DFT results

When rutile manganous fluoride in P42/mnm is calculated with PBEsol+U (remark: not the ground state), the magnetic moment is 1.67 μB per atom.
We ran PBEsol on a neutral missing In atom (v_In) in rhombohedral yttrium indate in R32 (pure-element reservoirs, 30-atom supercell) and found that its formation energy is 8.68 eV.
We ran PW91 on the (010) surface of monoclinic Sc2TiSiO7 in Cm (4.3 Å slab) and found that its electron affinity is 1.90 eV.
When Co substituting for Cu (site 2 of 2) in KCu2VSe4 in Ama2 (12.5% Co) is calculated with PBE, the lattice constant a is 7.760 Å, the lattice constant b is 18.87 Å, the lattice constant c is 5.608 Å, the mean distance from the doped site to its 4 nearest neighbours is 2.347 Å and the change in volume per atom is -0.259 %.
We ran PBEsol on vanadium at the Mo position in a sheet of WMoS2Te2 (biaxial strain ε∥ = +2.4%, V doping level 16.7%) and found that its height between the outermost atoms is 3.627 Å, its mean distance from the doped site to its 6 nearest neighbours is 2.492 Å and its change in area per atom is 0.000 %.
When Zr at the Hf position (Zr_Hf) in cubic Laves phase HfW2 (1 in every 8 substituted) is calculated with optB86b-vdW, the density of states within about 0.4 eV of the Fermi level is 0.456 states/eV per atom.
When TiSn3S4Se4 in C2/m is calculated with r2SCAN, the density is 4.761 g/cm³, the mean distance to the nearest neighbour is 2.561 Å, the lattice constant a is 12.61 Å, the lattice constant b is 7.693 Å, the lattice constant c is 7.322 Å and the β of the conventional cell is 123.6 °.
When F at the O position (F_O) (site 4 of 5) in rhombohedral Mg2Zn3O5 in R3m (1 in every 15 substituted) is calculated with PBE, the calculated widest gap near the Fermi level is 1.077 eV and the calculated gap between filled and empty levels is 0.000 eV. Measurements on Zn0.6Mg0.4O (alloy, wurtzite, P63mc) find an optical gap of 4.35 eV (film, 298 K, direct-gap plot, excitonic edge, barrier layer, optical transmittance).
When Ni at the Co position (Ni_Co) (6-fold site) in tetragonal nonacobalt octasulfide in I4/mmm (1 in every 18 substituted) is calculated with LDA (remark: doubtful: it includes the strain energy of another functional's geometry), the substitution energy is 0.55 eV.
We ran r2SCAN on monoclinic MnFeCoPd3Ni6 in Pm and found that its magnetic moment is 1.20 μB per atom.
We ran LDA on the (11-20) surface of trigonal Ga2AlP3 in P3m1 (5.7 Å slab) and found that its electron affinity is 5.36 eV.
We ran r2SCAN on the (11-20) surface of Hg5S3Te2 in R3m (6.6 Å film) and found that its calculated band gap is 1.29 eV.